Computed values

| formula | space group | method | result |
|---|---|---|---|
| La2Pd4AuSn3 | P-4m2 | DFT (r2SCAN) | average Bader charge of La 1.65 e; average Bader charge of Pd -0.79 e; average Bader charge of Au -0.63 e; average Bader charge of Sn 0.17 e |
| Mg2NbVO6 | R3 | r²SCAN+U | average Bader charge of Mg 1.76 e; average Bader charge of Nb 2.86 e; average Bader charge of V 1.98 e; average Bader charge of O -1.39 e |
| SrMg5Sn3 | Cmcm | DFT (r2SCAN) | average Bader charge of Sr 1.43 e; average Bader charge of Mg 1.48 e; average Bader charge of Sn -2.94 e |
| LiTl2BSe4 | I-4 | r²SCAN+rVV10 | average Bader charge of Li 0.89 e; average Bader charge of Tl 0.64 e; average Bader charge of B 0.89 e; average Bader charge of Se -0.76 e |
| NbWSi | Pnma | DFT (r2SCAN) | average Bader charge of Nb 1.00 e; average Bader charge of W -0.07 e; average Bader charge of Si -0.93 e |
| Ti2SbP | P6_3/mmc | DFT (r2SCAN) | average Bader charge of Ti 1.40 e; average Bader charge of Sb -1.06 e; average Bader charge of P -1.75 e |
| RbPdIO6 | P312 | DFT (r2SCAN) | average Bader charge of Rb 0.92 e; average Bader charge of Pd 1.52 e; average Bader charge of I 3.52 e; average Bader charge of O -0.99 e |
| Zr2NbZn | P4/mmm | DFT (r2SCAN) | average Bader charge of Zr 0.86 e; average Bader charge of Nb -0.68 e; average Bader charge of Zn -1.05 e |
| CsIrTeO6 | Imma | DFT (r2SCAN) | average Bader charge of Cs 0.92 e; average Bader charge of Ir 2.16 e; average Bader charge of Te 3.42 e; average Bader charge of O -1.08 e |
| K4UO2(PO4)2 | P4_2/nmc | DFT (r2SCAN) | average Bader charge of K 0.88 e; average Bader charge of U 3.09 e; average Bader charge of P 3.84 e; average Bader charge of O -1.43 e |
| Ca2CoGa4Ge2 | I4/mmm | DFT (r2SCAN) | average Bader charge of Ca 1.33 e; average Bader charge of Co -0.62 e; average Bader charge of Ga 0.15 e; average Bader charge of Ge -1.32 e |
| YCr(PO4)2 | P-3m1 | r²SCAN+U | average Bader charge of Y 2.36 e; average Bader charge of Cr 2.02 e; average Bader charge of P 3.91 e; average Bader charge of O -1.52 e |
| KNaIn2Cl8 | I-4 | r²SCAN+rVV10 | average Bader charge of K 0.86 e; average Bader charge of Na 0.91 e; average Bader charge of In 1.71 e; average Bader charge of Cl -0.65 e |
| SrPt12B6 | R-3m | DFT (r2SCAN) | average Bader charge of Sr 1.59 e; average Bader charge of Pt -0.35 e; average Bader charge of B 0.44 e |
| Co6Ge2B | Amm2 | DFT (r2SCAN) | average Bader charge of Co 0.09 e; average Bader charge of Ge -0.08 e; average Bader charge of B -0.38 e |
| TiF4 | Pnma | r²SCAN+rVV10 | average Bader charge of Ti 2.54 e; average Bader charge of F -0.64 e |
| MnTa2(P2O7)3 | P2_1/c | r²SCAN+U | average Bader charge of Mn 1.67 e; average Bader charge of Ta 3.18 e; average Bader charge of P 3.91 e; average Bader charge of O -1.50 e |
| CoNi3As2 | Ibam | DFT (r2SCAN) | average Bader charge of Co 0.09 e; average Bader charge of Ni 0.16 e; average Bader charge of As -0.29 e |
| GdSiO | R-3m | DFT (r2SCAN) | average Bader charge of Gd 1.97 e; average Bader charge of Si -0.58 e; average Bader charge of O -1.39 e |
| Sc4C2BiAs | P-6m2 | DFT (r2SCAN) | average Bader charge of Sc 1.68 e; average Bader charge of C -2.22 e; average Bader charge of Bi -0.89 e; average Bader charge of As -1.39 e |
| Y2IrSn | P4/mmm | DFT (r2SCAN) | average Bader charge of Y 1.60 e; average Bader charge of Ir -1.99 e; average Bader charge of Sn -1.21 e |
| MgRh3Ga2 | P-3m1 | DFT (r2SCAN) | average Bader charge of Mg 1.61 e; average Bader charge of Rh -0.89 e; average Bader charge of Ga 0.53 e |
| Au2SiBi | R-3m | DFT (r2SCAN) | average Bader charge of Au -0.71 e; average Bader charge of Si 0.75 e; average Bader charge of Bi 0.67 e |
| Ba2Mg4InGe3 | P-4m2 | DFT (r2SCAN) | average Bader charge of Ba 1.19 e; average Bader charge of Mg 1.46 e; average Bader charge of In -1.24 e; average Bader charge of Ge -2.32 e |